First-principles data

LaCu₁₀In [Pmmm, orthorhombic], Pt dopant on a Cu site (site 3 of 5), substitution level 1/20; HSE06 hybrid DFT (remark: doubtful: it includes the strain energy of another functional's geometry); ΔE_sub: -1.22 eV
SrCaZnPAs [Cmc2₁, orthorhombic], In dopant on a Zn site, substitution level 1/6; r2SCAN meta-GGA; ΔE_sub: 1.31 eV
GeCu₂O₄ [C2/c, monoclinic], Pb dopant on a Ge site, substitution level 1/4; r²SCAN+rVV10 (remark: doubtful: it includes the strain energy of another functional's geometry); ΔE_sub: 2.88 eV
Zr₂PtSi₂ [C2/m, monoclinic], Hf dopant on a Zr site, substitution level 1/14; r2SCAN meta-GGA; ΔE_sub: 0.27 eV
Sn4SeTe3 [Cmmm], P substituting for Se, 1 in 4; GGA-PBEsol (remark: doubtful); ΔE_sub: 1.03 eV
FrCuF₃ [I4/mcm, tetragonal], Au dopant on a Cu site, substitution level 1/6; PET-MAD-S 1.6 (machine-learned potential); ΔE_sub: 1.61 eV
ordered Sc₃In₀.₅Ga₀.₅ [P4/mmm, tetragonal], Li dopant on a Ga site, substitution level 1/4; DFT-LDA (remark: doubtful: it includes the strain energy of another functional's geometry); ΔE_sub: 2.36 eV
ThPdPb [F4̄3m, cubic], Pt dopant on a Pd site, substitution level 1/8; r2SCAN meta-GGA; ΔE_sub: -0.65 eV